Calculated properties

Fe₂TaTe₃ (P2₁/m) by r²SCAN+rVV10 → electron occupation of the 5p subshell per tellurium atom 4.3, mean energy of the filled tellurium 5p states measured from the Fermi level -3.46 eV